Simulation summary

CoSc₂Si₂ [#12]
functional: HSEsol
density of states within about 0.4 eV of the Fermi level: 0.465 states/eV per atom

SrCaRuH6 [F-43m]
functional: DFT (LDA)
bulk modulus: 61 GPa

Rh₂Cr₂C, (101̄1) surface slab, thickness t ≈ 9 Å (ordered-cell indices), Mo substitution at the outermost Cr sites
functional: DFT-PBEsol
density of states within about 0.2 eV of the Fermi level: 0.995 states/eV per atom

AlTaN₂ [#156]
functional: DFT-PBEsol
bulk modulus: 214 GPa

CrO₂F₂ (chromyl fluoride) [#14], S_O defect (site 1 of 2), substituted fraction x = 1/16
functional: DFT-HSE06
remark: doubtful: a label or description may not fit the structure that was computed
theoretical widest gap near the Fermi level: 2.526 eV
theoretical gap between filled and empty levels: 2.526 eV

ScPd7As2 [I4/mmm], (100) surface, 8.0 Å film
functional: DFT-PBEsol
work function: 4.53 eV

ReKCl₅F [#107]
functional: DFT-r2SCAN
remark: doubtful: the cell and its end members may not have kept one structure
energy of mixing from KReF6 and KReCl6 in the Fm-3m structure: -14.12 meV/atom

CaAuIn [Pnma], (100) surface, 7.3 Å film
functional: DFT-r2SCAN
mean distance to the nearest neighbour: 2.885 Å
distance between the film's outermost nuclei: 6.430 Å
shortest distance between two atoms: 2.770 Å

Sn₃Al₂Zn₃N₈ [#81]
functional: DFT (LDA)
theoretical widest gap near the Fermi level: 0.659 eV
theoretical gap between filled and empty levels: 0.659 eV

MgBa₂H₆ [#225], (1 1 1) surface, 13.8 Å thin film
functional: DFT-PBEsol
surface energy: 0.31 J/m²

SnAg₂BeS₄ [#82], (1 0 0) surface, 5.6 Å thin film
functional: r²SCAN+D3(BJ)
electron affinity: 3.44 eV

GaSn2Bi [I-42d], (110) surface, 4.5 Å film
functional: DFT-r2SCAN
remark: doubtful: it includes the strain energy of another functional's geometry
surface energy: 0.48 J/m²